DFT results

With r2SCAN, we obtain for a substitutional arsenic impurity at the phosphorus site (As_{P}) (site 2 of 3) in InAl4N2P3 [R3m, #160] (doped with 8.33% arsenic) a unit-cell parameter a of 3.657 Å, a cell length c of 44.95 Å, an avg. dopant–NN distance (4 neighbors) of 2.362 Å and a volume change per atom of 0.592 %.

Calculations on a substitutional zinc impurity at the niobium site (Zn_{Nb}) in α-NbPd3 (1/9 substitution) with r2SCAN yield a unit-cell parameter a of 3.908 Å, a cell length c of 7.966 Å, an avg. dopant–NN distance (12 neighbors) of 2.791 Å and a volume change per atom of -0.402 %.

Calculations on a substitutional zinc impurity at the gallium site (Zn_{Ga}) (next to 8 Ga and 4 Mn) in Mn2Ga3 [P4/m, #83] (1/18 substitution) with r2SCAN yield a unit-cell parameter a of 6.100 Å, a cell length c of 3.816 Å, an avg. dopant–NN distance (12 neighbors) of 2.715 Å and a volume change per atom of -0.309 %.

Calculations on a substitutional cadmium impurity at the iron site (Cd_{Fe}) in B2 CoFe [Pm-3m, #221] (1/16 substitution) with r2SCAN yield a unit-cell parameter a of 2.855 Å, an avg. dopant–NN distance (8 neighbors) of 2.570 Å and a volume change per atom of 1.755 %.

With r2SCAN+D3(BJ), we obtain for a substitutional arsenic impurity at the selenium site (As_{Se}) (next to 3 Hf) in Hf2PtS4Se2 [P3m1, #156] (doped with 12.5% arsenic) a unit-cell parameter a of 3.637 Å, a cell length c of 17.25 Å, an avg. dopant–NN distance (3 neighbors) of 2.671 Å and a volume change per atom of -0.890 %.

Calculations on Ca substituting for Y (next to 12 Si) in Y2RhSi3 [P63/mmc] (1 in 8) with r2SCAN yield a unit-cell parameter a of 8.143 Å, a cell length c of 8.029 Å, an avg. dopant–NN distance (12 neighbors) of 3.110 Å and a volume change per atom of 0.909 %.

Calculations on a substitutional cobalt impurity at the hafnium site (Co_{Hf}) in Hf2S [P6_3/mmc, #194] (1/16 substitution) with r2SCAN yield a unit-cell parameter a of 3.365 Å, a cell length c of 11.79 Å, an avg. dopant–NN distance (3 neighbors) of 2.608 Å and a volume change per atom of -0.602 %.

Calculations on Al substituting for Ni in V3Ni [Pm-3n] (1 in 8) with r2SCAN yield a unit-cell parameter a of 4.652 Å, an avg. dopant–NN distance (12 neighbors) of 2.616 Å and a volume change per atom of 1.061 %.

Calculations on TiVPt6 [P4/mmm, #123] with r2SCAN yield a unit-cell parameter a of 3.912 Å and a cell length c of 7.820 Å.

Calculations on Ge substituting for Al (next to 8 Al and 4 V) in TaVAl6 [P4/mmm] (4.17% Ge) with r2SCAN yield a unit-cell parameter a of 3.790 Å, a cell length c of 8.378 Å, an avg. dopant–NN distance (12 neighbors) of 2.750 Å and a volume change per atom of 0.010 %.

Calculations on a substitutional copper impurity at the hafnium site (Cu_{Hf}) in Hf2Si [I4/mcm, #140] (1/16 substitution) with r2SCAN yield a unit-cell parameter a of 6.514 Å, a cell length c of 5.173 Å, an avg. dopant–NN distance (15 neighbors) of 3.149 Å and a volume change per atom of -1.291 %.

Calculations on Pt substituting for Ni in ScTiNi2 [P4/mmm] (12.5% Pt) with r2SCAN yield a unit-cell parameter a of 3.062 Å, a cell length c of 6.345 Å, an avg. dopant–NN distance (13 neighbors) of 2.846 Å and a volume change per atom of 2.070 %.

With r2SCAN, we obtain for Cu3Ag3Al2 [Pmm2, #25] a unit-cell parameter a of 4.377 Å, a lattice parameter b of 5.496 Å, a cell length c of 4.804 Å, a volumetric mass density of 8.165 g/cm3, an average nearest-neighbour interatomic distance of 2.653 Å and an average nearest-neighbor distance around Cu (CN = 12) of 2.729 Å.

With r2SCAN, we obtain for La2Ag3CuSn4 [P-4m2, #115] a unit-cell parameter a of 4.591 Å and a cell length c of 11.39 Å.

With r2SCAN, we obtain for Cl substituting for Te in Y2TeSe [P4mm] (1 in 8) a unit-cell parameter a of 4.124 Å, a cell length c of 6.260 Å, an avg. dopant–NN distance (6 neighbors) of 3.028 Å and a volume change per atom of -0.871 %.

Calculations on TaPtSe3Te [Cm, #8] with r2SCAN+D3(BJ) yield a unit-cell parameter a of 14.01 Å, a lattice parameter b of 3.640 Å, a cell length c of 6.153 Å and a conventional unit cell angle β of 115.8 deg.

With r2SCAN, we obtain for SnGe3Si6 [Cm, #8] a unit-cell parameter a of 6.883 Å, a lattice parameter b of 3.974 Å and a cell length c of 16.42 Å.

Calculations on Ni5SiSe2 [I4/mmm, #139] with r2SCAN+D3(BJ) yield a unit-cell parameter a of 3.530 Å, a cell length c of 17.66 Å, a volumetric mass density of 7.234 g/cm3, an average nearest-neighbour interatomic distance of 2.344 Å and an average spacing between neighboring layers of 8.831 Å.

Calculations on a substitutional sulfur impurity at the phosphorus site (S_{P}) (next to 1 Al and 3 In) in In2Al5P3Sb4 [R3m, #160] (doped with 11.1% sulfur) with r2SCAN yield a unit-cell parameter a of 4.252 Å, a cell length c of 72.68 Å, an avg. dopant–NN distance (4 neighbors) of 2.609 Å and a volume change per atom of 0.561 %.

Calculations on a substitutional carbon impurity at the germanium site (C_{Ge}) (next to 4 Ge, 2 Mo, 1 Si and 3 W) in WMo2Ge4Si2 [Fmm2, #42] (doped with 25% carbon) with r2SCAN yield a unit-cell parameter a of 4.435 Å, a lattice parameter b of 8.359 Å, a cell length c of 13.54 Å, an avg. dopant–NN distance (10 neighbors) of 2.693 Å and a volume change per atom of -3.817 %.

Calculations on a 2D slab of InAlS3 with r2SCAN yield a unit-cell parameter a of 3.766 Å, a lattice parameter b of 6.168 Å and a height difference Δz between the highest and lowest atoms of 7.143 Å.

With r2SCAN, we obtain for Mn substituting for Cu in Y3CuGeSe7 [P63] (1 in 4) a unit-cell parameter a of 10.16 Å, a cell length c of 6.382 Å, an avg. dopant–NN distance (3 neighbors) of 2.512 Å and a volume change per atom of 1.112 %.

Calculations on In substituting for Sn in orthorhombic SrSnO3 [Pnma] (1 in 8) with r2SCAN yield a unit-cell parameter a of 5.751 Å, a lattice parameter b of 8.116 Å, a cell length c of 5.744 Å, an avg. dopant–NN distance (6 neighbors) of 2.135 Å and a volume change per atom of 1.124 %.

With r2SCAN, we obtain for a substitutional zinc impurity at the aluminum site (Zn_{Al}) in ZrIrNiAl [F-43m, #216] (1/8 substitution) a unit-cell parameter a of 6.228 Å, an avg. dopant–NN distance (8 neighbors) of 2.744 Å and a volume change per atom of -0.123 %.

Calculations on Zn substituting for Ga in YCu4Ga [Cmmm] (1 in 6) with r2SCAN yield a unit-cell parameter a of 5.042 Å, a lattice parameter b of 8.691 Å, a cell length c of 4.100 Å, an avg. dopant–NN distance (8 neighbors) of 2.514 Å and a volume change per atom of -0.084 %.

With r2SCAN, we obtain for a substitutional zinc impurity at the indium site (Zn_{In}) in Ti3InN [Pm-3m, #221] (1/8 substitution) a unit-cell parameter a of 4.169 Å, an avg. dopant–NN distance (12 neighbors) of 2.900 Å and a volume change per atom of -0.836 %.

With r2SCAN, we obtain for Zr2B [C2/m, #12] a unit-cell parameter a of 12.65 Å, a lattice parameter b of 3.264 Å, a cell length c of 5.007 Å, a volumetric mass density of 6.311 g/cm3, an average nearest-neighbour interatomic distance of 2.312 Å and a conventional unit cell angle β of 100.4 deg.

Calculations on a substitutional manganese impurity at the hafnium site (Mn_{Hf}) in HfTi3C2 [P-3m1, #164] (doped with 16.7% manganese) with PBEsol yield a unit-cell parameter a of 6.137 Å, a cell length c of 4.956 Å, an avg. dopant–NN distance (3 neighbors) of 1.961 Å and a volume change per atom of -2.145 %.

Calculations on a substitutional phosphorus impurity at the tellurium site (P_{Te}) in a sheet of GeTiTe3 (1/24 substitution) with r2SCAN (remark: doubtful: the cells may be in different spin or electronic states, so their differences needn't come from the stated change) yield a unit-cell parameter a of 6.895 Å and an areal strain based on area per atom of -2.045 %.

With r2SCAN, we obtain for a substitutional cadmium impurity at the yttrium site (Cd_{Y}) in Y2Sc5InN8 [C2/m, #12] (1/6 substitution) a unit-cell parameter a of 10.85 Å, a lattice parameter b of 3.269 Å, a cell length c of 11.30 Å, an avg. dopant–NN distance (6 neighbors) of 2.440 Å and a volume change per atom of -0.408 %.

Calculations on Ta5WCN5 [Pm] with r2SCAN yield a unit-cell parameter a of 5.225 Å, a lattice parameter b of 2.898 Å and a cell length c of 9.010 Å.

With r2SCAN, we obtain for a substitutional silver impurity at the aluminum site (Ag_{Al}) (site 1 of 3) in TiAl2 [Cmmm, #65] (1/24 substitution) a unit-cell parameter a of 3.924 Å, a lattice parameter b of 12.13 Å, a cell length c of 3.975 Å, an avg. dopant–NN distance (12 neighbors) of 2.821 Å and a volume change per atom of 0.346 %.